Calculated properties

formula  symmetry  case  method  result
PbCdSn2Se4  C2/m  +1.5% biaxial strain in the (010) plane  PBEsol  minimum optical phonon frequency ω_min at the Γ point (imaginary modes negative) 27.29 cm⁻¹
AcCsF₄  No. 123  +3% uniaxial deformation along [001]  r2SCAN  minimum optical phonon frequency ω_min at the Γ point (imaginary modes negative) 57.53 cm⁻¹; mean electronic dielectric constant ε∞ 2.248; zero-frequency electronic refractive index (directional average) 1.499; birefringence (ne − no) -0.006
TiS  P63/mmc  -3.6% uniaxial strain along [1-100]  PBEsol  minimum optical phonon frequency ω_min at the Γ point (imaginary modes negative) 252.6 cm⁻¹
NbRh5  Cmmm  -  r2SCAN  minimum optical phonon frequency ω_min at the Γ point (imaginary modes negative) 145.5 cm⁻¹
LiPS  P21/m  -  optB88-vdW  minimum optical phonon frequency ω_min at the Γ point (imaginary modes negative) 76.81 cm⁻¹
In₄Ni₃Cu  No. 229  -  HSE06  minimum optical phonon frequency ω_min at the Γ point (imaginary modes negative) 45.56 cm⁻¹
Pb2AlTaO6  Fm-3m  -  LDA  minimum optical phonon frequency ω_min at the Γ point (imaginary modes negative) -36.19 cm⁻¹
SrSiF6  Fm-3m  -  PBEsol  minimum optical phonon frequency ω_min at the Γ point (imaginary modes negative) -27.66 cm⁻¹; mean electronic dielectric constant ε∞ 1.805; zero-frequency electronic refractive index (directional average) 1.343; birefringence (ne − no) 0.000
Sn3Ge3Si4  R3m  -  r2SCAN  minimum optical phonon frequency ω_min at the Γ point (imaginary modes negative) 38.55 cm⁻¹
W₂MoN₆  No. 21  under 0.5 GPa  r²SCAN+D3(BJ)  minimum optical phonon frequency ω_min at the Γ point (imaginary modes negative) -39.66 cm⁻¹
TiAlC2  P4/mmm  on the lattice of HfAlC2  LDA  minimum optical phonon frequency ω_min at the Γ point (imaginary modes negative) 132.9 cm⁻¹
AlGaNiPd  No. 99  -  PBEsol  minimum optical phonon frequency ω_min at the Γ point (imaginary modes negative) 105.9 cm⁻¹; ab-plane electron-phonon resistivity at 300 K 10.57 μΩ cm; e-ph resistivity at 300 K (I ∥ c) 12.44 μΩ cm; electron-phonon mass enhancement parameter λ 0.491; mean free path le of conduction electrons at 300 K 9.667 nm
Pb4SnSTe4  R-3m  -  PBEsol  minimum optical phonon frequency ω_min at the Γ point (imaginary modes negative) 32.14 cm⁻¹
MgO2  Pa-3  -  SevenNet-0 (machine-learned potential)  minimum optical phonon frequency ω_min at the Γ point (imaginary modes negative) 169.7 cm⁻¹
divanadium carbide (V₂C)  No. 166  -  GAM  minimum optical phonon frequency ω_min at the Γ point (imaginary modes negative) 233.3 cm⁻¹
CdSnF6  Fm-3m  at 16 GPa  PBEsol  minimum optical phonon frequency ω_min at the Γ point (imaginary modes negative) -153.2 cm⁻¹; mean electronic dielectric constant ε∞ 2.171; zero-frequency electronic refractive index (directional average) 1.474; birefringence (ne − no) 0.000